Computed values

With r2SCAN+D3(BJ), we obtain for C4H5BrN2O (P-1) (remark: doubtful: two programs disagree under rVV10) a unit-cell edge length c of 7.295 angstrom.